Si$_5$C [No. 10], (001)-plane biaxial strain: -2.25% by GFN1-xTB (tight binding) → average volume per atom 17.3 Å^3/atom
Pb7Bi2 [P-31m], -0.8% biaxial strain in the (0001) plane by LDA (remark: doubtful: the k-mesh, or the interpolation on it, may be too coarse) → DOS near E$_F$ (about ±0.2 eV) 0.601 states/eV per atom, elastic strain energy 0.740 meV atom⁻¹, mean in-plane stress (negative in compression) -0.524 GPa
Sc6RuTe2 [P-62m] by r2SCAN (remark: doubtful: the cells may differ in a second way, such as a distortion that only some of them made, so their differences needn't come from the stated change) → DOS near E$_F$ (about ±0.2 eV) 0.978 states/eV per atom
MnMg$_2$CaSe$_4$ [No. 69] by MACE-MPA-0 (machine-learned potential) → average volume per atom 22.2 Å^3/atom
C$_4$H$_8$N$_2$O$_2$Se [No. 2], (010)-plane biaxial strain: -0.5% by PBEsol+D3(BJ) (remark: doubtful) → electron effective mass m* 4.32 m0
Zr5Al2B3 [R-3m], on the lattice of Zr5Al2C3 by r2SCAN → DOS near E$_F$ (about ±0.2 eV) 0.704 states/eV per atom
YAgF$_4$ [No. 123] by PET-MAD-S 1.6+D3(BJ) (machine-learned potential) → average volume per atom 14.0 Å^3/atom
Cu$_2$IrCoHf$_2$Sc$_2$ [No. 115] by optPBE-vdW → DOS near E$_F$ (about ±0.2 eV) 0.742 states/eV per atom